- Nb3Mo3CoCu (R3), Li substituting for Cu, 1 in 4: PBEsol+DMFT maximum PM-phase persistent d-shell moment 0.438 μ_B, largest instantaneous d-shell magnetic moment 1.788 μ_B
- MgFe2 (P63/mmc): r²SCAN+rVV10 net magnetic moment μ 1.6 μ_B/atom
- TaW2S4Se2, 2D sheet: WC (remark: doubtful) workfunction 5.3 eV
- In2Ga4Te3S3, Bi incorporated on the Te sublattice (next to 3 Ga) in a sheet, substituted fraction x = 1/9: DFT-LDA (remark: doubtful: it includes the strain energy of another functional's geometry) ΔE_sub 1.3 eV
- Ga6Al2P5Sb3 (R3m), S incorporated on the P sublattice (site 1 of 5), dopant: S, 6.67%: HSE06 hybrid DFT computed HOMO-LUMO energy gap ΔEHL 0.000 eV
- InGaN2 (R3m), C incorporated on the N sublattice (next to 1 Ga and 3 In), substituted fraction x = 1/14: WC (remark: doubtful: it includes the strain energy of another functional's geometry) ΔE_sub 3.7 eV
- In2Ga2S3Se (Cm), 2D sheet, 1 monolayer: HSE06@PBE (remark: doubtful) ionization potential 6.7 eV
- Fr2ThI6 (P-3m1): GGA-PBEsol bulk elastic modulus 10 GPa